DFT results

Zr₃ScCd₄ (space group I4mm) by DFT-HSE06 => bulk modulus K 79 GPa
MgZn₆Se₅Te₂ (space group R3m) by MACE-MPA-0 (machine-learned potential) => bulk modulus K 48 GPa
BaSrPdO₂Se (space group I4/mmm) by MACE-MPA-0 (machine-learned potential) => bulk modulus K 56 GPa
La4Pt3O8 (space group I4/mmm) by MACE-MPA-0 (machine-learned potential) => bulk modulus K 123 GPa
MoPd₈ (space group I4/mmm) by EAM (force field) => bulk modulus K 171 GPa
CsInS₂ (space group I4/mcm) by PET-OMAD-S (machine-learned potential) => bulk modulus K 22 GPa
Ta₄Mo₃ (space group I4/mmm) by MACE-MPA-0 (machine-learned potential) => bulk modulus K 260 GPa
Sc₂RuP (space group Amm2) by DFT-PBEsol => bulk modulus K 122 GPa
Zn₃STe₂ (space group Cc) by PET-OMAD-S (machine-learned potential) => bulk modulus K 56 GPa
TaNbTi (space group Imma) by DFT-r2SCAN => bulk modulus K 163 GPa
Mn2VAl3 (space group P4/mmm) by DFT-PBEsol => bulk modulus K 145 GPa
SnAs₂Se₄ (space group R3̄m) by rVV10 => bulk modulus K 45 GPa
Na₂ThAs₂ (space group P3̄m1) by DFT-PBEsol => bulk modulus K 45 GPa
La₂AgGa₃ (space group P3m1) by PET-OMAD-S (machine-learned potential) => bulk modulus K 62 GPa
La₂TaVO₈ (space group I4̄m2) by DFT-PBEsol => bulk modulus K 117 GPa
CdSiGeO₅ (space group C2/c) by MACE-MPA-0 (machine-learned potential) (remark: doubtful: the cell is unstable against strain in DFT) => bulk modulus K 139 GPa
AcAg2BSe3S (space group P1) by DFT-PBEsol => bulk modulus K 68 GPa
Sn₂SSe₃ (space group Pmn2₁) by PET-OMAD-S+D3(BJ) (machine-learned potential) => bulk modulus K 44 GPa
Zr₄AsP₃Te₂Se₂ (space group P1) by MACE-MPA-0 (machine-learned potential) => bulk modulus K 78 GPa
CaScLi₂Ga₂ (space group P3̄m1) by DFT-HSE06 => bulk modulus K 41 GPa
CaSc₂O₄ (space group P2₁/m) by DFT-PBEsol => bulk modulus K 125 GPa
VNi₅ (space group Cmmm) by MACE-MPA-0 (machine-learned potential) => bulk modulus K 214 GPa
MgCu₄In (space group F4̄3m) by DFT-PBEsol => bulk modulus K 115 GPa
CoPt₂Ni (space group P2/m) by SevenNet-l3i5 (machine-learned potential) => bulk modulus K 246 GPa